Computed values

Q: What does DD-PBE0 on HSE06 geometries give for a nearest-neighbor N$_{\mathrm{O}}$–Sc$_{\mathrm{Zr}}$ pair in baddeleyite (zirconium oxide) (charge -1, spin 1/2, on the O site with 4 Zr at a mean 2.21 Å, about C1 symmetry, nucleus: Sc with 6 O at 2.03 to 2.26 Å and 1 N at 2.56 Å, part of the defect, 2.56 Å from the atom with the most spin) (remark: not checked against measurements; this charge is never the stable one)?
A: The eQV_zz/h at the ⁴⁵Sc nucleus is -13.0 MHz.

Task: estimate the HSE06 result for a nearest-neighbor Hf$_{\mathrm{Al}}$–Sc$_{\mathrm{Al}}$ pair in 2H-aluminum nitride (charge -1, spin 1, about Cs symmetry, nucleus: Sc with 4 N at 2.09 to 2.15 Å, part of the defect, 2.79 Å from the atom with the most spin) (remark: not checked against measurements).
Answer: eQV_zz/h at the ⁴⁵Sc nucleus -17.4 MHz and electric field gradient asymmetry parameter 0.13

Task: estimate the r2SCAN on HSE06 geometries result for a nearest-neighbor Al$_{\mathrm{Hf}}$–Sc$_{\mathrm{Hf}}$ pair in m-hafnium dioxide (charge -1, spin 1/2, about C1 symmetry, nucleus: Sc with 7 O at 2.04 to 2.76 Å, part of the defect, 2.76 Å from the atom with the most spin) (remark: not checked against measurements; this charge is never the stable one).
Answer: eQV_zz/h at the ⁴⁵Sc nucleus -33.3 MHz

Q: What does r2SCAN on HSE06 geometries give for Sc on Ga's site next to interstitial N in wurtzite GaN (P63mc) (charge 0, spin 1/2, about C1 symmetry, nucleus: Sc with 5 N at 2.01 to 2.16 Å, part of the defect, 2.01 Å from the atom with the most spin) (remark: not checked against measurements)?
A: The eQV_zz/h at the ⁴⁵Sc nucleus is 22.6 MHz.

Task: estimate the HSE06 result for a nearest-neighbor Ga$_{\mathrm{Si}}$–Sc$_{\mathrm{Si}}$ pair in 4H-silicon carbide (4H polytype, charge -1, spin 1/2, on the hexagonal site of Si and the quasi-cubic site of Si, about Cs symmetry, nucleus: Sc with 4 C at 2.10 to 2.17 Å, part of the defect, 2.12 Å from the atom with the most spin) (remark: not checked against measurements).
Answer: eQV_zz/h at the ⁴⁵Sc nucleus 11.3 MHz and electric field gradient asymmetry parameter 0.80